Calculated properties

[GGA-PBEsol] double perovskite OsCuSr2O6(1 0 0) surface, 10.7 Å film (remark: doubtful): surface energy = 0.78 J/m2
[vdW-DF3-opt2] Zr2HfCa3N6(1 0 0) surface (space group #12), 7.0 Å film (remark: doubtful: it includes the strain energy of another functional's geometry): surface energy = 1.21 J/m2
[WC] ZnTiO3 (space group Cmc21), (110) surface, 11.8 Å film (remark: doubtful: it includes the strain energy of another functional's geometry): surface energy = 1.21 J/m2
[r²SCAN] AlGa2As3(10-10) surface (space group #157), 6.0 Å film: surface energy = 0.76 J/m2